First-principles data

Q: What does RPBE//r2SCAN+rVV10 give for the reaction O-Hf(NEt2)3* + H → O-Hf(NEt2)2* + HNEt2 (ligand's removal by a hydrogen atom; following O-H* + Hf(NEt2)4 → O-Hf(NEt2)3* + HNEt2; the grafted Hf is bonded to one O and one OH of the surface) on silanol-terminated SiO2(101) in the α-cristobalite structure, αOH = 4.9 OH/nm² (single silanols only) (surface supercell of 1.63 nm²) (remark: not checked against measurements; the surface has already gained unpaired spins)?
A: The binding energy before reaction (negative if bound) is -0.51 eV.